We ran HSE06 on interstitial Mo in wurtzite GaN (P63mc) (charge +3, spin 3/2, about Cs symmetry, nucleus: Ga with 4 N at 1.94 to 1.96 Å, 3.89 Å from the atom with the most spin) (remark: the isotropic part lacks core polarization) and found that its gallium-69 contact hyperfine constant is 12.7 MHz and its axial hyperfine coupling constant b of ⁶⁹Ga (with A∥ = a + 2b) is 1.48 MHz.